With r2SCAN+SOC, we obtain for Ba2LaNbO6 in No. 148 a valence-band spin splitting of 0.00 meV, a valence-band spin-splitting strength αv of 0.00 eV Å, a conduction-electron spin splitting of 0.00 meV and a spin-splitting strength α in the conduction band of 0.00 eV Å.
With r2SCAN shifted to the HSE06 gap, we obtain for Li4RaN2 in No. 141 an ordinary-ray index of refraction at a wavelength of 589 nm of 2.69 and a refractive index at 589 nm for light polarized along c of 3.01.
Calculations on BaNiAl4 in No. 63 with r²SCAN yield an atomic volume of 20.2 Å3/atom.
Calculations on ErMo2Al4 in No. 139 with r²SCAN yield an average Bader volume of Er of 15.9 Å3, an average Bader volume of Mo of 21.7 Å3 and an average Bader volume of Al of 15.0 Å3.
Calculations on beta-ReCl4 in No. 13 with r2SCAN+rVV10 yield a shear modulus μ of 12.2 GPa, a tensile modulus of 29.7 GPa, a Poisson ratio (ν) of 0.22, a crystal density of 4.59 g/cc, a K of 15.4 GPa and a Ranganathan–Ostoja-Starzewski anisotropy index of 1.1.
With r2SCAN+rVV10, we obtain for K3CmAs2S8 in C2/c a Cm magnetic moment of 6.73 μ_B.
With r²SCAN, we obtain for Na3Np2NbN6 in No. 2 an E_form of -1.07 eV/atom.
With r2SCAN+rVV10, we obtain for CePtBi in F-43m a CBM effective mass of 0.19 m_0.
With r²SCAN, we obtain for SrB4O7 in No. 31 a rate of change of the band gap with pressure of 39.3 meV/GPa, a calculated slope of Eg versus the natural logarithm of volume of -6.29 eV, a calculated dE_g^dir/d ln V of -5.95 eV and a K of 160 GPa.
Calculations on LiCo(SeO4)2 in No. 12 with r2SCAN+U yield an asymptotic Curie temperature of -29 K.
Calculations on AuRhTeO6 in No. 163 with r²SCAN yield a splitting between the top valence band and the next same-spin band of 0.17 eV.
Calculations on AgPtPS2 in No. 36 with r²SCAN yield an electron m* (∥ c) of 0.27 m_0, a me*[100] of 0.29 m_0 and a me* along b of 0.55 m_0.
With r²SCAN, we obtain for tetragonal BaMoO4 an occupation n_5p per Ba atom of 5.9, a centre of gravity of the occupied Ba 5p states with respect to the top of the valence band of -9.64 eV, an occupation n_4d per Mo atom of 3.4, a centre of gravity of the occupied Mo 4d states with respect to the top of the valence band of -3.28 eV, an occupation n_2p per O atom of 4.9 and a centre of gravity of the occupied O 2p states with respect to the top of the valence band of -1.60 eV.
Calculations on LaCeCu2O2Se2 in No. 99 with r²SCAN yield a total magnetic moment per atom of 0.12 Bohr magnetons per atom.
Calculations on SrMg5In7 in No. 44 with r²SCAN yield an interband part of Im ε(ω) at a photon energy of 0.5 eV of 154, an interband part of Im ε(ω) at a photon energy of 0.75 eV of 95, an interband part of Im ε(ω) at a photon energy of 1 eV of 61, an interband part of Im ε(ω) at a photon energy of 1.25 eV of 41, an interband part of Im ε(ω) at a photon energy of 1.5 eV of 34 and an interband part of Im ε(ω) at a photon energy of 2 eV of 27.
Calculations on Ba3Zn9Al2 in No. 71 with r²SCAN yield an electric field gradient Vzz at Al of -0.60 ×10²¹ V/m², a (Vxx − Vyy)/Vzz at the Al site of 1, an Al quadrupolar coupling constant CQ (absolute value) of 2.12 MHz and a highest NQR transition frequency for Al of 0.562 MHz.
With r2SCAN+U, we obtain for AcV3(BO3)4 in No. 146 an electron DOS effective mass of 20 m_0, a Nc at 300 K of 2.3e+21 cm^-3, an energy separation to the next conduction band of the same spin of 0.00 eV, an absolute energy difference between the majority- and minority-spin conduction band edges of 1.18 eV, a mh of 15 m_0 and a valence-band density-of-states effective mass of 13 m_0.
Calculations on W(PO4)2 in No. 164 with r2SCAN+rVV10 yield an atomic volume of 11.8 Å3/atom.
Calculations on MgZr2Al2 in No. 127 with r²SCAN yield an E_form of -0.36 eV/atom.
With r2SCAN+rVV10, we obtain for C4H14Ga2N2Se5 in No. 15 a formation energy relative to the convex hull of 8 meV/atom, a cohesive energy of 3.77 eV/atom and a crystal density of 2.97 g/cc.
Calculations on GdHICl in No. 186 with r2SCAN+rVV10 yield a calculated minimum vertical gap between the valence and conduction bands of 2.97 eV and a calculated band gap with SOC of 2.53 eV.
Calculations on La3PuO7 in No. 63 with r2SCAN+U yield an average Bader volume of La of 18.8 Å3, an average Bader volume of Pu of 15.2 Å3 and an average Bader volume of O of 15.1 Å3.
With r²SCAN, we obtain for U2Ni3PtSi4 in P-4m2 a resistivity–mean free path product along the worst axis of 35.1 ×10⁻¹⁶ Ω m².
With r²SCAN, we obtain for ordered Hf2.5Ti2.5Ge3 in No. 38 a PDOS(EF) of hafnium 5d orbitals per eV per atom of Hf of 0.44, a PDOS(EF) of titanium 3d orbitals per eV per atom of Ti of 0.88, a PDOS(EF) of germanium 4s orbitals per eV per atom of Ge of 0.004 and a PDOS(EF) of germanium 4p orbitals per eV per atom of Ge of 0.058.
With r²SCAN, we obtain for Sr2Ca3Si7 in No. 189 an E_form of -0.52 eV/atom.
Calculations on C12H17NO5S in No. 2 with r2SCAN+rVV10 shifted to the HSE06 gap yield a refractive index at 589 nm for light polarized at 36° to a of 1.57, a 589 nm refractive index for polarization 38° off the c-axis of 1.76 and a refractive index at 589 nm in a direction 52° from the b axis of 1.81.
Calculations on CsHI4 in No. 2 with r2SCAN+rVV10 yield an average Bader volume of Cs of 40.6 Å3, an average Bader volume of H of 7.1 Å3 and an average Bader volume of I of 50.2 Å3.
With r2SCAN+rVV10 shifted to the HSE06 gap, we obtain for Cs3Bi2ScS6 in No. 12 an index of refraction at 589 nm for light polarized perpendicular to the ab-plane of 2.62, a refractive index at 589 nm for light polarized along a of 2.98 and a b-axis refractive index at 589 nm of 2.98.
Calculations on Zr4Ge2CN in No. 164 with r²SCAN yield a mean Bader charge on zirconium atoms of 1.63 e, a mean Bader charge on germanium atoms of -1.20 e, a mean Bader charge on carbon atoms of -2.16 e and a mean Bader charge on nitrogen atoms of -1.98 e.
With r²SCAN, we obtain for Fe2CrAl in Fm-3m a log-log slope of magnetic moment versus volume of 2.50 and a K of 124 GPa.
With HSE06, we obtain for KLiAg2I4 in No. 23 a calculated band gap Eg of 2.31 eV.
Calculations on Mg2Pd3Al5 in Cmc21 with r²SCAN yield an absorption cross section per unit volume of a small sphere in water from 400 to 700 nm of 16 μm²/μm³ and an absorption cross section per unit volume of a small sphere in water from 700 to 1350 nm of 3.8 μm²/μm³.